* (111) facet of In2O3 in the bixbyite structure, hydroxylated to 3.4 bridging OH per nm², surface In atom (bonded to 5 O; 1.5 Å below the adsorbate-free surface's top heavy atom) beside the adsorbed product of the step O-H* + InMe3 → O-InMe2* + CH4, coverage 0.56 per nm²: r2SCAN ΔSCF on r2SCAN+rVV10 geometries (remark: its lab check passed, but had no case like this; its calibration, in a metal, may not carry over; the product may have lower forms) binding energy E_b of the indium 3d5/2 level with respect to the vacuum level of the surface without adsorbates (calibrated to one measured line) 448.74 eV
* cubic SrTiO3 (Pm-3m) with H on 4.17% of the O sites (2.1×10²¹ cm⁻³), periodic array of neutral dopants, at the undoped r2SCAN lattice, no spin-orbit coupling: TASK on r2SCAN geometries (remark: not checked against measurements) free electrons per dopant 1